According to DFT-LDA, the point defect As(P)⁰ in Al5P2AsSb2 in Imm2 (70 atoms per supercell, pure elements as reference) (remark: doubtful: it includes the strain energy of another functional's geometry) has a formation energy E_f of 0.13 eV.